| Formula | Space group | Functional | Result |
|---|---|---|---|
| BaCdTiSe4 | I-4 | r²SCAN | ρ_calc 4.72 g/cm³; decomposition energy (negative if stable) 84 meV/atom; cohesion energy 3.96 eV atom⁻¹ |
| Hg4ZrCl5 | Cmmm | r2SCAN+rVV10 | ρ_calc 6.05 g/cm³; decomposition energy (negative if stable) 68 meV/atom; cohesion energy 2.71 eV atom⁻¹; electronic density of states at the Fermi level N(EF) 0.09 per eV per atom |
| Sr2RhTl7 | P4mm | r²SCAN | ρ_calc 9.48 g/cm³; cohesion energy 2.57 eV atom⁻¹; electronic density of states at the Fermi level N(EF) 0.455 per eV per atom |
| HfCu₂P₂ (hafnium copper phosphide) | #164 | r²SCAN | ρ_calc 8.03 g/cm³; cohesion energy 4.90 eV atom⁻¹; electronic density of states at the Fermi level N(EF) 0.103 per eV per atom |
| BaGe₅ (barium germanide) | #191 | PBEsol | ρ_calc 6.26 g/cm³; electronic density of states at the Fermi level N(EF) 0.35 per eV per atom |
| NbOF₃ | #69 | r2SCAN+rVV10 | ρ_calc 4.14 g/cm³; cohesion energy 5.71 eV atom⁻¹ |
| Tl2U2O7 | C2/m | r²SCAN | ρ_calc 8.27 g/cm³; decomposition energy (negative if stable) 33 meV/atom; cohesion energy 5.82 eV atom⁻¹ |
| Ca3Pd2Zn4Ga5 | Immm | r²SCAN | ρ_calc 6.14 g/cm³; decomposition energy (negative if stable) 32 meV/atom; cohesion energy 2.99 eV atom⁻¹; electronic density of states at the Fermi level N(EF) 0.42 per eV per atom |